Calculations on one Xe atom in low-density amorphous SiO2 (at one cell's bottleneck, in a ring of 8 Si and 8 O atoms, centred 2.7 Å from the nearest atom of the undisturbed glass, closest contact Xe to O 3.03 Å) with r2SCAN on r2SCAN+rVV10 geometries (remark: not checked against measurements; the glass is a bond-switching model) yield a permeation barrier (highest point on the lowest-barrier path through the glass, relative to the free gas) of 0.73 eV and an activation energy for diffusion, from the most stable site to the top of the easiest path through the glass of 0.84 eV.

With PBE0-D3(BJ) on r2SCAN+rVV10 geometries, we obtain for one N2 molecule in porous carbon-doped oxide (SiCOH) with a methyl-to-silicon ratio of 2:3 (Si27C18O45H54 supercell) (at one cell's bottleneck, centred 2.56 Å from the nearest atom of the undisturbed glass, closest contact N to H 2.81 Å) (remark: not checked against measurements; the glass is a bond-switching model; a lower path may be missing; the top is approximate, as no saddle converged) a permeation barrier (highest point on the lowest-barrier path through the glass, relative to the free gas) of -0.13 eV and an activation energy for diffusion, from the most stable site to the top of the easiest path through the glass of 0.12 eV.

With rev-vdW-DF2 on r2SCAN+rVV10 geometries, we obtain for one Ar atom in Si32C16O48H32 model of organosilicate glass (SiCOH) in which one bridge in four is CH2 (remark: not checked against measurements; the glass is a bond-switching model) an energy barrier for permeation from the gas phase to the highest saddle point on the most favourable path through the glass, median across 5 simulation cells of 0.81 eV and an overall diffusion barrier along the optimal minimum-energy path (MEP) through the glass, referenced to the lowest-energy site (5-cell median) of 1.02 eV.

With r2SCAN+rVV10, we obtain for one NH3 molecule in methyl-terminated OSG (SiCOH) with Me/Si = 1.0 (Si22C22O33H66 cell) (at one cell's bottleneck, centred 1.5 Å from the nearest atom of the undisturbed glass, closest contact H to H 2.00 Å) (remark: not checked against measurements; the glass is a bond-switching model; one of the path's saddles is unconfirmed, so the barrier may be too low) a permeation barrier (highest point on the lowest-barrier path through the glass, relative to the free gas) of 0.23 eV, an activation energy for diffusion, from the most stable site to the top of the easiest path through the glass of 0.61 eV and a ZPVE contribution to the permeation energy barrier of 0.07 eV.